First-principles data

compound & symmetry & system & theory & remark & result \\
\hline
YMnSiN & P4/nmm & (100) surface, 7.2 Å film & PBEsol+DMFT & - & maximum PM-phase persistent d-shell moment 2.849 μB; largest instantaneous d-shell magnetic moment 3.157 μB \\
copper germanium sulphide (Cu₂GeS₃) & Imm2 & Sn_Ge, 1-in-5 replacement & r2SCAN+SOC & - & DOS within ~0.4 eV of EF 0.105 states/eV per atom \\
MgSc₄PtCu₂ & R3̄m & - & PET-OMat-S (machine-learned potential) & - & ΔEf -0.46 eV/atom \\
CoPt₄Ni₄ & I4/mmm & - & r2SCAN+rVV10 & - & DOS within ~0.2 eV of EF 0.989 states/eV per atom; spin polarisation of the electronic states near the Fermi level -63.85 %; largest atomic spin magnetic moment 2.148 μB \\
RhNi₃Si₂ & Pmc2₁ & - & SevenNet-l3i5 (machine-learned potential) & - & modulus of rigidity (Hill average) 54.15 GPa; Young's modulus E in the Hill approximation 148.4 GPa; ν_VRH 0.370; vL (polycrystal) 5.798 km s⁻¹; transverse elastic wave velocity in the polycrystal 2.630 km s⁻¹; elastic Debye temperature θD 387.2 K \\
BaAg₂ & P6/mmm & (112̄0) slab, 12.0-Å-thick slab & PBEsol & - & DOS within ~0.2 eV of EF 0.362 states/eV per atom \\
Ti₃TaMn₂ & P4/mmm & (110) slab, 8.4-Å-thick slab & HSE06 & - & computed band gap 0.00 eV \\
PtNb₂Te₆ & C2/m & - & r2SCAN+rVV10 & - & DOS within ~0.4 eV of EF 0.271 states/eV per atom \\
CsB3H3 & Fm-3m & neutral Cs interstitial, 28-atom cell & B1WC & - & computed largest energy gap near the Fermi level 3.974 eV; computed HOMO-LUMO gap 0.000 eV \\
Y₄PdAg₂Ga & R3̄m & (101̄0) slab, 4.3-Å-thick slab & HISS & - & computed band gap 0.00 eV \\
VMnNiGa & F4̄3m & - & SevenNet-0 (machine-learned potential) & - & atomic volume 12.2 Å³ per atom \\
AgTl2VCl6 & - & (10-10) film, about 12 Å thick (on the ordered crystal's own axes) & HISS & - & largest atomic spin magnetic moment 1.829 μB \\
SbAs₂Se₆ & C2/c & (010) slab, 10.4-Å-thick slab & r2SCAN & - & DOS within ~0.2 eV of EF 0.358 states/eV per atom \\
boron monoselenide (BSe) & Fmm2 & two-dimensional (2D) nanosheet, 4-layer & v2-sregTM & doubtful & CBM effective mass 0.32 m₀ \\
TiCr3CuTe8 & R3m & - & PBEsol & - & atomic volume 24.5 Å³ per atom \\
Li₂In₂STe₃ & C2 & neutral S_Te (site 1 of 2), 32-atom simulation cell & GW (G0W0@r2SCAN) & - & computed largest energy gap near the Fermi level 2.429 eV; computed HOMO-LUMO gap 2.429 eV \\
Cu₃Sn & I4/mmm & neutral Cᵢ, 32-atom simulation cell & r2SCAN & - & greatest distance moved by any host atom 0.351 Å \\
Y₂ScZn & P4mm & Zr_Y (next to 1 Sc, 8 Y and 4 Zn), 1-in-16 replacement & PBEsol & - & substitution energy 0.44 eV \\
TaRe3S4Te4 & R3m & Sb substituting for S (next to 3 Re), 1 in 16 & r2SCAN+SOC & - & substitution energy 1.78 eV \\
GaAl₂N₃ & C2/m & O_N (site 1 of 4), 1-in-18 replacement & r2SCAN+D3(BJ)-ATM & doubtful: it includes the strain energy of another functional's geometry & substitution energy -0.21 eV \\
La₄FeRuRh₂Ge₈ & Cm & - & LAK & - & computed band gap 0.00 eV \\
TiRh₃ & - & (111) surface slab, ≈13 Å thick, Rh → Co substitution at the outermost Rh sites & r2SCAN & doubtful & electron work function 4.75 eV \\
Pt2NiCu5 & Pbam & neutral Pt-on-Ni antisite, 32-atom cell, from the pure elements & MACE-MPA-0 (machine-learned potential) & - & formation energy -0.14 eV \\
Sc4PdNi2Cu & R-3m & neutral Cu-on-Sc antisite (next to 3 Cu, 4 Ni and 1 Pd), 32-atom cell & r2SCAN & - & DOS within ~0.4 eV of EF 0.630 states/eV per atom \\